compound & space group & case & theory & remark & result \\
\hline
rhombohedral Zr$_3$Si$_3$N$_8$ & #146 & - & TPSS & doubtful: it includes the strain energy of another functional's geometry & formation enthalpy -1.1 eV/atom \\
W$_2$Mo$_2$S$_7$Se & - & atomically thin sheet, in-plane strain: +2%, biaxial & DFT (PBE) & doubtful & electron affinity 4.3 eV \\